According to PBEsol on r²SCAN+rVV10 geometries, a shorted capacitor of polar (Pca21) Hf0.5Zr0.5O2 (001) between W(110) electrodes (8 cation planes thick, ordered alloy, bcc W strained to fit the film, single domain, polarization counted from cubic fluorite, with Ge in place of all the outermost cations at its top interface, polarized toward the top interface) (remark: the same calculation in HSE06 missed its lab check; an interface reacted) has a φ_Bn at the interface where P points from the electrode into the film of 1.24 eV, an n-type Schottky barrier with polarisation pointing towards the interface of 1.19 eV, an E_F − E_V at the interface that the polarisation points away from of 2.79 eV and a hole barrier height for polarization directed toward the interface of 2.84 eV. At the PBEsol with a finer k-mesh on r²SCAN+rVV10 geometries level, a T-phase (P4mm) BaTiO3 (001) layer between two grounded Pt (001) contacts (17 cation planes thick, ending in BaO, fcc Pt strained to fit the film, abrupt single-domain model, with Ca in place of all the outermost cations at its top interface, polarized away from the top interface) (remark: the same calculation in HSE06 missed its lab check) shows a φ_Bn at the interface where P points from the electrode into the film of 0.77 eV, an n-type Schottky barrier with polarisation pointing towards the interface of 0.99 eV, an E_F − E_V at the interface that the polarisation points away from of 1.06 eV and a hole barrier height for polarization directed toward the interface of 0.84 eV. At the RPBE on r²SCAN+rVV10 geometries level, a RuAl(110)/Pca2_1-Hf0.5Zr0.5O2(001)/RuAl(110) heterostructure under short-circuit boundary conditions (8 cation planes thick, ordered alloy, CsCl-type RuAl strained to fit the film, abrupt single-domain model, polarization counted from cubic fluorite, with 1 O added for each outermost cation at its top interface, polarized away from the top interface) (remark: the same calculation in HSE06 missed its lab check; an electrode reconstructed) shows a φ_Bn at the interface where P points from the electrode into the film of 1.50 eV, an n-type Schottky barrier with polarisation pointing towards the interface of 1.58 eV, an E_F − E_V at the interface that the polarisation points away from of 2.67 eV and a hole barrier height for polarization directed toward the interface of 2.59 eV. At the TASK on r²SCAN+rVV10 geometries level, a shorted capacitor of tetragonal (P4mm) BaTiO3 (001) on SrO-ended SrRuO3(001) and under Ir(001) (17 cation planes thick, ending in TiO2, cubic perovskite SrRuO3 and fcc Ir strained to fit the film, abrupt single-domain model, polarized away from the top interface, reached by spontaneous reversal from the opposite polarity) (remark: the same calculation in HSE06 missed its lab check; sensitive to spin; a band edge is near the Fermi level in r2SCAN+rVV10, so carriers may spill into the film) shows a φ_Bn at the interface where P points from the electrode into the film of 0.58 eV, an n-type Schottky barrier with polarisation pointing towards the interface of 0.30 eV, an E_F − E_V at the interface that the polarisation points away from of 2.04 eV and a hole barrier height for polarization directed toward the interface of 2.32 eV. At the TASK on r²SCAN+rVV10 geometries level, a metal-ferroelectric-metal stack of (111)-oriented Pca2_1 Hf0.5Zr0.5O2 and Ir(111) electrodes at zero bias (6 cation planes thick, ordered alloy, fcc Ir strained to fit the film, abrupt single-domain model, polarization counted from cubic fluorite, with 1/2 O added and 1/2 H added for each outermost cation at its top interface, polarized away from the top interface) (remark: the same calculation in HSE06 missed its lab check) shows a φ_Bn at the interface where P points from the electrode into the film of 3.09 eV, an n-type Schottky barrier with polarisation pointing towards the interface of 2.76 eV, an E_F − E_V at the interface that the polarisation points away from of 2.24 eV and a hole barrier height for polarization directed toward the interface of 2.56 eV. At the PBEsol on r²SCAN+rVV10 geometries level, a wurtzite AlN(0001) thin-film capacitor with its top and bottom Pt(111) electrodes shorted together (8 cation planes thick, fcc Pt strained to fit the film, abrupt single-domain model, with 1/3 N removed for each outermost cation at its top interface, polarized toward the top interface) (remark: the same calculation in HSE06 missed its lab check; an electrode reconstructed) shows a φ_Bn at the interface where P points from the electrode into the film of 2.92 eV, an n-type Schottky barrier with polarisation pointing towards the interface of 1.09 eV, an E_F − E_V at the interface that the polarisation points away from of 1.24 eV and a hole barrier height for polarization directed toward the interface of 3.07 eV. At the PBEsol with a finer k-mesh on r²SCAN+rVV10 geometries level, a shorted capacitor of polar (Pca21) Hf0.5Zr0.5O2 (001) on Ti-ended TiN(111) and under Ir(111) (8 cation planes thick, ordered alloy, rock-salt TiN and fcc Ir strained to fit the film, abrupt single-domain model, polarization counted from cubic fluorite, polarized away from the top interface) (remark: the same calculation in HSE06 missed its lab check; the top electrode is strained by up to 6.9%; the film became distorted at an interface) shows a φ_Bn at the interface where P points from the electrode into the film of 1.79 eV, an n-type Schottky barrier with polarisation pointing towards the interface of 0.37 eV, an E_F − E_V at the interface that the polarisation points away from of 2.20 eV and a hole barrier height for polarization directed toward the interface of 3.62 eV. According to TASK on r²SCAN+rVV10 geometries, a metal-ferroelectric-metal stack of (111)-oriented Pca2_1 Hf0.5Zr0.5O2 and Pt(111) electrodes at zero bias (6 cation planes thick, ordered alloy, fcc Pt strained to fit the film, abrupt single-domain model, polarization counted from cubic fluorite, with 1/2 O removed and 1/2 N added for each outermost cation at its top interface, polarized away from the top interface) (remark: the same calculation in HSE06 missed its lab check) has a φ_Bn at the interface where P points from the electrode into the film of 2.44 eV, an n-type Schottky barrier with polarisation pointing towards the interface of 2.75 eV, an E_F − E_V at the interface that the polarisation points away from of 2.89 eV and a hole barrier height for polarization directed toward the interface of 2.58 eV. According to HSE06 band edges on the r²SCAN+rVV10 line-up, a shorted capacitor of wurtzite Zn0.67Mg0.33O (0001) between Zr-ended ZrB2(0001) electrodes (8 cation planes thick, ordered alloy with zigzag chains of the rarer cation, AlB2-type ZrB2 strained to fit the film, single domain) (remark: this method missed its lab check; an interface reacted; sensitive to the k-mesh; carriers spilled into the film in r2SCAN+rVV10, so barriers and fields reflect a pinned band edge, not the interface) has a φ_Bn at the interface where P points from the electrode into the film of -0.45 eV, an n-type Schottky barrier with polarisation pointing towards the interface of 0.53 eV, an E_F − E_V at the interface that the polarisation points away from of 3.88 eV and a hole barrier height for polarization directed toward the interface of 2.90 eV. At the LDA on r²SCAN+rVV10 geometries level, a wurtzite Al0.67Sc0.33N(0001) thin-film capacitor with its top and bottom Mo(110) electrodes shorted together (8 cation planes thick, ordered alloy with zigzag chains of the rarer cation, bcc Mo strained to fit the film, single domain, with Ti in place of the metal of the electrode's first plane at its top interface, polarized away from the top interface) (remark: the same calculation in HSE06 missed its lab check) shows a φ_Bn at the interface where P points from the electrode into the film of 0.34 eV, an n-type Schottky barrier with polarisation pointing towards the interface of 1.16 eV, an E_F − E_V at the interface that the polarisation points away from of 2.50 eV and a hole barrier height for polarization directed toward the interface of 1.68 eV. According to HSE06 band edges on the r²SCAN+rVV10 line-up, a shorted capacitor of tetragonal (P4mm) PbTiO3 (001) between O-ended IrO2(110) electrodes (11 cation planes thick, ending in PbO, rutile IrO2 strained to fit the film, single domain) (remark: this method missed its lab check; an electrode reconstructed; an interface reacted) has a φ_Bn at the interface where P points from the electrode into the film of 1.82 eV, an n-type Schottky barrier with polarisation pointing towards the interface of 1.43 eV, an E_F − E_V at the interface that the polarisation points away from of 1.11 eV and a hole barrier height for polarization directed toward the interface of 1.49 eV. At the RPBE on r²SCAN+rVV10 geometries level, a shorted capacitor of polar (Pca21) HfO2 (111) between Ru(0001) electrodes (6 cation planes thick, hcp Ru strained to fit the film, abrupt single-domain model, polarization counted from cubic fluorite, with 1 O added for each outermost cation at its top interface, polarized away from the top interface) (remark: the same calculation in HSE06 missed its lab check) shows a φ_Bn at the interface where P points from the electrode into the film of 2.73 eV, an n-type Schottky barrier with polarisation pointing towards the interface of 2.15 eV, an E_F − E_V at the interface that the polarisation points away from of 1.74 eV and a hole barrier height for polarization directed toward the interface of 2.33 eV. According to PBEsol on r²SCAN+rVV10 geometries, a zero-bias MIM junction of FE ZrO2(001) (Pca2_1) with W(110) on both sides (8 cation planes thick, bcc W strained to fit the film, abrupt single-domain model, polarization counted from cubic fluorite, with 1/2 O removed and 1/2 N added for each outermost cation at its top interface, polarized away from the top interface) (remark: the same calculation in HSE06 missed its lab check) has a φ_Bn at the interface where P points from the electrode into the film of 1.22 eV, an n-type Schottky barrier with polarisation pointing towards the interface of 1.62 eV, an E_F − E_V at the interface that the polarisation points away from of 2.63 eV and a hole barrier height for polarization directed toward the interface of 2.22 eV. According to LDA on r²SCAN+rVV10 geometries, a wurtzite Al0.67Sc0.33N(0001) thin-film capacitor with its top and bottom Pt(111) electrodes shorted together (8 cation planes thick, ordered alloy with zigzag chains of the rarer cation, fcc Pt strained to fit the film, single domain, with 1/3 F added for each outermost cation at its top interface, polarized toward the top interface) (remark: the same calculation in HSE06 missed its lab check) has a φ_Bn at the interface where P points from the electrode into the film of 1.40 eV, an n-type Schottky barrier with polarisation pointing towards the interface of 0.66 eV, an E_F − E_V at the interface that the polarisation points away from of 1.14 eV and a hole barrier height for polarization directed toward the interface of 1.88 eV. According to TASK on r²SCAN+rVV10 geometries, a shorted capacitor of polar (Pca21) Hf0.5Zr0.5O2 (001) between Ti-ended TiN(111) electrodes (8 cation planes thick, ordered alloy, rock-salt TiN strained to fit the film, abrupt single-domain model, polarization counted from cubic fluorite) (remark: the same calculation in HSE06 missed its lab check; the film became distorted at an interface) has an n-type Schottky barrier with polarisation pointing towards the interface of 0.51 eV.